Computed values

formula, symmetry, case, functional, remark, result
Si4O5N2/Si(001) interface, -, "Si atom (bonded to 1 H at 1.62 Å, 2 O at 1.70 Å and 2 Si at 2.36 to 2.42 Å; bonded to the added H; 0.6 Å into the Si from the interface) at interstitial H (charge -1; 1.4 Å into the Si from the interface) in a stack", r²SCAN ΔSCF on HSE06 geometries, atoms' shifts narrowly missed their lab check; one small model of the interface; the frozen core made Si's shifts 12% too large in test molecules, Si 2p XPS chemical shift from the mean binding energy inside the defect-free silicon 0.84 eV
AlN, -, "substitutional Mg impurity at the Al site, q = -1, n_def = 1 × 10²⁰ cm⁻³, no scattering by free carriers", r²SCAN + T-matrix and Boltzmann transport, this method missed its lab check on dopants that give free carriers; the defect's scattering is probably a little low, "avg. phonon-defect scattering rate (ΔIFC only, f = 2 THz) 0.073 ns⁻¹; avg. phonon-defect scattering rate (ΔIFC only, f = 3 THz) 0.39 ns⁻¹; avg. phonon-defect scattering rate (ΔIFC only, f = 4 THz) 1.4 ns⁻¹; avg. phonon-defect scattering rate (ΔIFC only, f = 6 THz) 18 ns⁻¹; avg. phonon-defect scattering rate (ΔIFC only, f = 8 THz) 48 ns⁻¹; avg. phonon-defect scattering rate (ΔIFC only, f = 12 THz) 33 ns⁻¹"
"CHC* → C2* + H* on C49 TiSi2(021) (Si-terminated, a < c < b setting)", -, -, rev-vdW-DF2, this method missed its lab check, energy barrier for the surface reaction from the adsorbed initial state 1.25 eV
interstitial H in a non-crystalline In-Ga-Zn mixed oxide (In:Ga:Zn = 4:2:3 by moles of metal), -, model 3 (168 atoms/cell), DD-PBE0 + transition-state theory with r²SCAN prefactors, "a learned potential made the glass; the activation energy is too high, to judge by measurements; corrected for the glass's own relaxation", "log10 defect diffusivity (cm²/s), 100 °C, E_F at conduction band minimum, trapping at q = -1 -19.6; log10 defect diffusivity (cm²/s), 200 °C, E_F at conduction band minimum, trapping at q = -1 -15.7; log10 defect diffusivity (cm²/s), 300 °C, E_F at conduction band minimum, trapping at q = -1 -13.1; log10 defect diffusivity (cm²/s), 400 °C, E_F at conduction band minimum, trapping at q = -1 -11.3"
InGaZnO4, "P2/m, monoclinic", "Zn vacancy paired with a substitutional N impurity at the O site, Ga and Zn ordered in rows, charge -2, spin 1/2, on the O site with 2 Ga and 2 Zn at a mean 2.03 Å, about Cs symmetry, nucleus: In with 6 O at 2.14 to 2.23 Å, 3.1 Å from the atom with the most spin", HSE06, the isotropic part lacks core polarization, smallest-magnitude principal component of the indium-115 hyperfine interaction -41.1 MHz; intermediate-magnitude principal value of the ¹¹⁵In hyperfine tensor -41.8 MHz; ¹¹⁵In HFC tensor principal value of greatest magnitude -42.0 MHz
Rh(111) with a terrace F coverage of 9.1 nm⁻², -, "etch step *RhF + *F → RhF2(g) (the Rh is an adatom, and takes F from the terrace), lateral cell area of 0.99 nm²", r²SCAN+rVV10, not checked against measurements; another form of the site takes a further ligand with no barrier; its electronic state is in doubt; r2SCAN+rVV10's magnetism here may be an artefact; the open-shell product is less sure, ΔE_rxn including desorption of the products 1.48 eV
decomposition of H2* to 2 H* on Al-terminated Al3Ti(110), -, -, optB88-vdW//rev-vdW-DF2, not checked against measurements, "reaction energy relative to isolated adsorbed species, without coadsorbate interactions -0.21 eV"
dissociation of adsorbed cyclo[C(C(C)(CH3))CHCHC(CH2)CHCH] into cyclo[C(C(C)(CH3))CHCC(CH2)CHCH]* and H* on Ru(0001), -, -, optB88-vdW//rev-vdW-DF2, not checked against measurements, "reaction energy relative to isolated adsorbed species, without coadsorbate interactions 0.43 eV"